Within DFT (r2SCAN), the recoil ejection of SiF from the surface of H/Si(110) (initially one H atop each surface Si) with 9.6 × 10¹⁴ cm⁻² of the H replaced by F (COM kick to SiF along the outward normal, 3 Si-Si bonds to slab, group's Si at depth 1.34 Å from topmost atom, A_cell = 1.25 nm², T = 0 K) is found to have a mean length of its Si-Si bonds to the surface (before the kick) of 2.35 Å, a Si-F bond length within the group (before the kick) of 1.61 Å and a total Bader charge of the group (before the kick) of -0.04 e.